Pd solute atom in the Σ7 (321)/[-111] symmetric tilt GB in face-centred cubic Cu, one solute atom per 0.96 nm²
functional: r2SCAN
remark: only its sign was checked against measurements
Rice-Wang strengthening energy per solute atom (positive = strengthening, negative = embrittling), solute left at its as-cleaved site: 0.19 eV
W_sep(segregated) − W_sep(clean), as-cleaved solute position: 0.03 J/m²